Calculated properties

Ca3SnGe2Te6 [P1]
functional: PBE0
remark: doubtful: it includes the strain energy of another functional's geometry
formation energy referenced to the Pm phases of CaGeTe₂ and CaSnTe₂: 2.392 meV atom⁻¹